DFT results

Task: estimate the PBEsol result for MgAl2GeN4 (Pm).
Answer: wavenumber of the lowest-lying optical phonon at the Brillouin zone centre (negative if imaginary) 164.8 cm^-1, average ε∞ 4.923 and n∞ (orientational average) 2.219

Q: What does r2SCAN give for BaMg2P2O8 (R-3, no. 148)?
A: The wavenumber of the lowest-lying optical phonon at the Brillouin zone centre (negative if imaginary) is 90.55 cm^-1, the average ε∞ is 2.740, the n∞ (orientational average) is 1.655 and the birefringence (ne − no) is -0.002.

Q: What does PET-MAD-S 1.6 (machine-learned potential) give for Li2CdZnAs2 (R3m)?
A: The wavenumber of the lowest-lying optical phonon at the Brillouin zone centre (negative if imaginary) is 62.29 cm^-1, the orientation-averaged phonon thermal conductivity at 300 K is 3.212 W/mK, the lattice thermal conductivity perpendicular to the c axis at 300 K is 3.316 W/mK, the c-axis lattice thermal conductivity at 300 K is 3.003 W/mK and the κl,avg (300 K, no isotope scattering) is 3.256 W/mK.

Q: What does r2SCAN give for Ti3InN (Pm-3m) (+1% biaxial strain in the (001) plane) (remark: doubtful)?
A: The wavenumber of the lowest-lying optical phonon at the Brillouin zone centre (negative if imaginary) is 151.8 cm^-1.

Task: estimate the r2SCAN result for the calcium aluminum sulfide Ca2Al2S5 (Ima2, no. 46).
Answer: wavenumber of the lowest-lying optical phonon at the Brillouin zone centre (negative if imaginary) 38.28 cm^-1, average ε∞ 5.117 and n∞ (orientational average) 2.262

Q: What does MACE-MPA-0 (machine-learned potential) give for the nickel germanide Ni5Ge (C2/m, no. 12)?
A: The wavenumber of the lowest-lying optical phonon at the Brillouin zone centre (negative if imaginary) is 133.1 cm^-1.

Q: What does MACE-MPA-0 (machine-learned potential) give for TaV3Ga2C2 (P3m1)?
A: The wavenumber of the lowest-lying optical phonon at the Brillouin zone centre (negative if imaginary) is 78.63 cm^-1.

Task: estimate the LDA result for W2Rh intermetallic (Fd-3m, no. 227).
Answer: wavenumber of the lowest-lying optical phonon at the Brillouin zone centre (negative if imaginary) 36.35 cm^-1